{"compound": "ordered Sc0.25Ga0.5Al0.25N", "space_group": "Pm", "method": "PET-MAD-S 1.6 (machine-learned potential)", "Debye temperature from elastic constants [K]": 620.9}
{"compound": "SrS", "system": "(001) film, roughly 15 Å in thickness, outermost Sr sites occupied by Pb", "method": "LAK", "ionisation energy [eV]": 4.77}
{"compound": "MnFe4", "space_group": "R-3m", "method": "HSE06 hybrid DFT", "electronic density of states near the Fermi level (within about 0.4 eV) [states/eV per atom]": 0.394, "spin polarisation in the vicinity of the Fermi level [%]": -61.26, "maximum local spin moment [μ_B]": 3.557}
{"compound": "Sr4Cu3Ga", "space_group": "Pmm2", "method": "r²SCAN+SOC", "electronic density of states near the Fermi level (within about 0.4 eV) [states/eV per atom]": 0.649}